First-principles data

GGA-PBEsol predicts that the Ga_In (q = 0) defect (site 3 of 3) in GaIn5P6 (space group P-4m2) (24 atoms per supercell) has an average nearest-neighbor outward relaxation at the defect site of -0.141 Å and a largest displacement magnitude among host-lattice atoms of 0.143 Å.